Formula	Symmetry	System	Functional	Computed band gap [eV]
orthorhombic ordered Al0.25In0.25Ga0.5As0.75Sb0.25	Amm2, No. 38	+4.5% equibiaxial strain in (001), other strain components zero	GGA-PBEsol	0.00
tetragonal Pd-Cu-Zn compound PdCu6Zn	P4/mmm, No. 123	-	r²SCAN	0.00
monoclinic Bi2S2Te	C2/m, No. 12	under uniaxial strain of +1.5% in the [100] direction	PBE0	2.21
cubic Sc-Zn-Ga compound Sc2ZnGa	Fm-3m, No. 225	-	HSEsol	0.00
tetragonal Nb-Ir-Pt compound Nb2IrPt5	I4/mmm, No. 139	-	HISS	0.00
orthorhombic ordered In0.25Ga0.5Al0.25As	Pmm2, No. 25	with the lattice vectors of InGa2AlP4	HSE	1.82
Ba3Y	Fm-3m	-	HSE	0.00
monoclinic ordered InSe0.5S0.5	Cm, No. 8	under uniaxial strain of -2% in the [010] direction	HSE06+D3(BJ)	1.95